DFT results

magnesium cyanamide [P6₃/mmc], at 3 gigapascals by DFT-HSE06 -> computed smallest direct gap 5.360 eV